Simulation summary

formula  symmetry  system  functional  result
monoclinic Sc6Sb5Se  C2/m  -  isotropic Eliashberg theory in r²SCAN  superconducting transition temperature from isotropic Eliashberg theory 0.0 K
TiTa6Mo5  P4/mmm  spin-orbit: if heavy  Eliashberg theory (on r²SCAN's linear response, with PBEsol's spin-orbit correction)  superconducting transition temperature from isotropic Eliashberg theory 4.9 K; anisotropic Migdal–Eliashberg critical temperature Tc (r²SCAN, SOC-corrected where applicable) 5.3 K; λ 0.77; α²F-weighted log-average phonon energy from r2SCAN, including any correction for SOC 13.3 meV; linear specific heat coefficient γel (r2SCAN, incl. any SOC correction) 52.97 mJ/(mol K²); London magnetic penetration depth of the defect-free crystal (r2SCAN plus any SOC correction) 45 nm
Sc2CoAl4Si2  I4/mmm  -  isotropic Eliashberg theory in r²SCAN  superconducting transition temperature from isotropic Eliashberg theory 0.0 K
tetragonal Tc2Si  I4/mmm  -  isotropic Eliashberg theory in r²SCAN  superconducting transition temperature from isotropic Eliashberg theory 1.0 K
monoclinic LiAu3Cd  C2/c  -  isotropic Eliashberg theory in r²SCAN  superconducting transition temperature from isotropic Eliashberg theory 0.0 K
Zr3Cu4Ga4  Immm  -  isotropic Eliashberg theory in r²SCAN  superconducting transition temperature from isotropic Eliashberg theory 0.0 K
trigonal Ge2SiAs3  P-3m1  -  isotropic Eliashberg theory in PBEsol  superconducting transition temperature from isotropic Eliashberg theory 5.9 K
hexagonal YMgIn  P63/mmc  -  isotropic Eliashberg theory in r²SCAN  superconducting transition temperature from isotropic Eliashberg theory 0.0 K
SrLaGa3  Cmcm  -  isotropic Eliashberg theory in r²SCAN  superconducting transition temperature from isotropic Eliashberg theory 1.0 K
monoclinic ScTi2N2  C2/m  spin-orbit: if heavy  isotropic Eliashberg theory in r²SCAN  superconducting transition temperature from isotropic Eliashberg theory 0.7 K
rhombohedral ScHfN2  R-3m  -  isotropic Eliashberg theory in PBEsol  superconducting transition temperature from isotropic Eliashberg theory 0.8 K
HfZr2Si2  P4/mbm  spin-orbit: if heavy  Eliashberg theory (on r²SCAN's linear response, with PBEsol's spin-orbit correction)  superconducting transition temperature from isotropic Eliashberg theory 0.0 K; anisotropic Migdal–Eliashberg critical temperature Tc (r²SCAN, SOC-corrected where applicable) 0.1 K; λ 0.35; α²F-weighted log-average phonon energy from r2SCAN, including any correction for SOC 18.5 meV; linear specific heat coefficient γel (r2SCAN, incl. any SOC correction) 11.14 mJ/(mol K²); electron–phonon coupling constant times mean square phonon energy (r2SCAN, including any spin–orbit correction) 180 meV²